We ran DD-PBE0 on K2Ge2Br4ICl (space group Pm) and found that its calculated band gap is 4.16 eV.